Simulation summary

HSE run on Y-Pd-Ga compound YPd2Ga, film with its surfaces parallel to the (100) planes, about 7 Å thick, with aluminum in place of the outermost gallium finished: density of states within about 0.2 eV of the Fermi level = 0.536 states/eV per atom
HSE12s run on FePd2Ni5 (space group I4/mmm) finished: density of states within about 0.2 eV of the Fermi level = 0.335 states/eV per atom, spin polarisation near the Fermi level = -36.81 %